r²SCAN-D4//ωB97X-V run on gaseous Ru(PhEt), PhEt: ethylbenzene (remark: the singlet is spin-contaminated, so the true gap may be twice this) finished: E_S − E_T = 36.8 kJ mol⁻¹
r2SCAN meta-GGA run on Ni5Al3 (Cmmm), jump of one host Ni atom into a neighboring Ni vacancy, 2.64 Å jump with fractional vector 0.03, -0.25, 0.5, from the 4e Ni site to the 4h Ni site, with the a axis shorter than b (remark: not checked against measurements) finished: forward hop barrier = 2.07 eV, reverse migration barrier = 1.92 eV
PBEsol with a finer k-mesh on r²SCAN+rVV10 geometries run on short-circuited V(110)/wurtzite AlN(0001)/V(110) capacitor, 8 cation planes thick, bcc V strained to fit the film, abrupt single-domain model (remark: the same calculation in r2SCAN+rVV10 missed its lab check; includes any change in the interface's bonding) finished: ΔΦ_B for electrons (P away from electrode − P toward electrode) = -0.96 eV
DD-PBE0 on HSE06 geometries run on diamond cubic Si (Fd-3m), Ge on Si's site next to interstitial Si, charge -1, spin 1/2, about Cs symmetry, nucleus: Si with 4 Si at 2.35 to 2.47 Å and 1 Ge at 2.53 Å, 2.53 Å from the atom with the most spin, mean of 2 alike (remark: probably depends on the cell's size; sensitive to the k-mesh; the isotropic part lacks core polarization) finished: ²⁹Si a_iso = 14.7 MHz, silicon-29 dipolar hyperfine coupling constant (A∥ − A_iso)/2 = 0.50 MHz